First-principles data

| compound | space group | case | theory | remark | result |
|---|---|---|---|---|---|
| In0.5625Al0.1875Ga0.25As/GaAs0.875Sb0.125 interface, coherently strained to (001)-oriented InP | - | - | HSE06 with spin–orbit coupling | - | electron barrier from the first layer into the second 0.0310 eV; hole barrier from the first layer into the second -0.344 eV; theoretical first layer's gap 0.882 eV; theoretical second layer's gap 0.569 eV |
| Ta(110)/CaZrO3(001) interface | - | - | r2SCAN+rVV10 | this method failed a lab check: a work of adhesion's change between two substrates | work of separation 2.25 J/m²; work of adhesion (at most twice the metal's surface energy) 2.25 J/m²; contact angle 102 degrees |
| Ti5Si3/Ga2AsSb(110) stack | - | - | r2SCAN with HSE06 band edges | this method failed a lab check: a barrier's change between two contacts on one III–V crystal; this method failed a lab check: a barrier's change between two nitrides or other such compounds on Si or Ge | electron barrier 0.0709 eV; hole barrier 0.341 eV |
| fcc Pt(111) deposited on scheelite CaWO4(101) | - | - | r2SCAN+rVV10 | this method failed a lab check: work of separation | work of separation 0.798 J/m² |
| fcc Au(111) deposited on cubic BaTe(100) | - | - | r2SCAN+rVV10 | this method failed a lab check: work of separation | work of separation 0.974 J/m² |
| cubic SrTe(100)/orthorhombic GeAsSe(001) | - | - | r2SCAN+rVV10 with HSE06 band edges | - | valence offset (film less substrate) 1.34 eV; conduction offset (film less substrate) 1.26 eV |
| hexagonal Co(0001) deposited on zinc-blende AlSb(100), fit 4 | - | - | r2SCAN+rVV10 | - | shortest distance across 2.40 Å; interface dipole -0.103 eV |
| Pnma CaZrO3(001) on Amm2 KNbO3(010), fit 2 | - | - | r2SCAN+rVV10 with HSE06 band edges | - | valence offset (film less substrate) -0.0197 eV; conduction offset (film less substrate) 2.32 eV |
| P6322 Ni3N(0001) on F-43m AlSb(111)A, fit 3 | - | - | r2SCAN+rVV10 | this method failed a lab check: work of separation | work of separation 2.50 J/m² |
| orthorhombic CaCl2(010)/cubic PbS(100) | - | - | r2SCAN+rVV10 with HSE06 band edges | - | valence offset (film less substrate) -2.90 eV; conduction offset (film less substrate) 3.70 eV |
| rhombohedral Ba2NF(10-14)/cubic BAs(110) | - | - | r2SCAN+rVV10 with HSE06 band edges | - | valence offset (film less substrate) 0.283 eV; conduction offset (film less substrate) 0.367 eV |
| monoclinic TiS3(001)/columbite MgNb2O6(010) | - | - | r2SCAN+rVV10 with HSE06 band edges | - | valence offset (film less substrate) 2.07 eV; conduction offset (film less substrate) -2.02 eV |
| Ge/In0.125Ga0.875As interface, coherently strained to (110)-oriented GaAs | - | - | HSE06 with spin–orbit coupling | - | hole barrier from the first layer into the second 0.499 eV; theoretical first layer's gap 0.711 eV; theoretical second layer's gap 1.11 eV |
| cubic ScSb(100) contact to hexagonal AlN(10-10) | - | - | r2SCAN+rVV10 with HSE06 band edges | this method failed a lab check: a barrier's change between two metals on one substrate | electron barrier 2.51 eV; hole barrier 3.14 eV |
| BeGeN2 | Pna21 | partner: Ag(111) | r2SCAN+rVV10 | - | work of adhesion to Ag(111) by r2SCAN+rVV10 1.87 J/m²; wetting ratio with Ag(111) by r2SCAN+rVV10 0.79; energy of the interface with Ag(111) by r2SCAN+rVV10 1.73 J/m² |
| HfNF | Imma | - | r²SCAN | - | theoretical band gap 2.2 eV |